Task: estimate the rev-vdW-DF2 result for AlAsSe (P21/m).
Answer: hole effective mass (harmonic mean over directions) 0.671 m_0

Q: What does MACE-MPA-0 (machine-learned potential) give for IrCe5LaSe2 (Amm2)?
A: The mean atomic volume is 25.5 A^3/atom.

Task: estimate the PBEsol result for As2O2Te (I4/mmm).
Answer: formation energy from the elements -0.47 eV/atom

Q: What does PET-OMAD-S (machine-learned potential) give for PbZnCdMgS4 (I-4)?
A: The formation energy from the elements is -0.77 eV/atom.

Q: What does r2SCAN give for ordered Ba0.25Sr0.75AuSi (C2/m)?
A: The mass per unit volume is 7.119 g/cc, the mean distance to the closest neighbouring atom is 2.778 Å, the a-axis lattice constant is 20.46 Å, the b-axis lattice constant is 4.298 Å, the unit-cell parameter c is 7.398 Å and the angle between the a and c axes of the conventional cell is 111.2 deg.

Q: What does r²SCAN-L give for RuNiSrGe2 (I-4m2) (+1.6% biaxial strain in the (100) plane)?
A: The calculated bandgap energy is 0.00 eV.

Task: estimate the r2SCAN result for SrSnTi2O6 (R3) (on the lattice of SrSnHf2O6).
Answer: calculated bandgap energy 1.81 eV

Task: estimate the SevenNet-l3i5 (machine-learned potential) result for Y3Ga2N5 (C2/m) (remark: without LO-TO splitting).
Answer: maximum zone-center phonon frequency (no LO-TO splitting) 602 cm-1

Task: estimate the PBEsol result for AgAuLa2Mg4 (Amm2) (+1.2% biaxial strain in the (010) plane).
Answer: N(E) within ~0.4 eV of EF 0.664 states/eV per atom, elastic strain energy 1.055 meV/atom and average in-plane normal stress (+ tensile, − compressive) 0.607 GPa

Q: What does HSE06+D3 give for ordered Al0.25In0.75Br3 (C2) (+1.6% biaxial strain in the (100) plane)?
A: The mean atomic volume is 32.4 A^3/atom.

Q: What does PET-OMat-S (machine-learned potential) give for InSbSe2 (R-3m)?
A: The Hill shear modulus is 17.07 GPa, the Young's modulus (Voigt–Reuss–Hill average) is 45.32 GPa, the C11 is 65.81 GPa, the C12 is 26.93 GPa, the C13 is 37.33 GPa and the C33 is 58.87 GPa.

Q: What does r2SCAN give for Zn2CsI5 (C2)?
A: The calculated bandgap energy is 3.70 eV.

Task: estimate the PBEsol result for L10 MnPt (remark: doubtful: the run may have ended in a false, metastable or unconverged electronic or spin state).
Answer: N(E) within ~0.4 eV of EF 0.627 states/eV per atom, MAE (positive for easy axis) -0.303 meV/atom and MAE density (easy axis if positive) -3.498 MJ/m³

Q: What does EAM (force field) give for TiNi (P31m) (-2% uniaxial strain along [0001]) (remark: doubtful)?
A: The elastic strain energy is 4.221 meV/atom and the uniaxial tensile stress (negative in compression) is -4.940 GPa.

Q: What does r2SCAN give for Al2Nb (P6_422)?
A: The mass per unit volume is 4.841 g/cc, the mean distance to the closest neighbouring atom is 2.721 Å, the a-axis lattice constant is 5.004 Å, the unit-cell parameter c is 6.968 Å and the mean bond length between the Nb site and its 10 nearest neighbours is 2.822 Å.

Task: estimate the rVV10 result for C4H12Si (Pnma).
Answer: average electron effective mass 0.58 m_0

Task: estimate the LDA result for Al12V (Im-3).
Answer: N(E) within ~0.4 eV of EF 0.532 states/eV per atom

Task: estimate the PBEsol0 result for Mn2PbF6 (P-31m) (spins alternating (0001) planes).
Answer: highest spin moment of any atom 4.636 Bohr magnetons

Q: What does PBEsol give for TaPb2LaO6 (I4/m)?
A: The average electron effective mass is 0.33 m_0.

Q: What does optB88-vdW give for AuSi4P2 (C2/m)?
A: The N(E) within ~0.2 eV of EF is 0.267 states/eV per atom.

Q: What does PET-OMat-S (machine-learned potential) give for Sc2Hf2Pd9Pt3 (Cm)?
A: The elastic Debye temperature θD is 322.8 K.

Task: estimate the SevenNet-0 (machine-learned potential) result for LiCuHgSnTe4 (I-4).
Answer: C44 11.18 GPa, ν_VRH 0.374, polycrystalline longitudinal elastic wave velocity vl 2.701 km/s, transverse elastic wave velocity in the polycrystal 1.211 km/s and elastic Debye temperature θD 127.7 K

Q: What does r2SCAN give for AlCaF6 (Fm-3m)?
A: The N(E) within ~0.2 eV of EF is 1.409 states/eV per atom.

Q: What does MACE-MPA-0 (machine-learned potential) give for YCa2Te3 (P-3m1)?
A: The bulk modulus B is 41 GPa.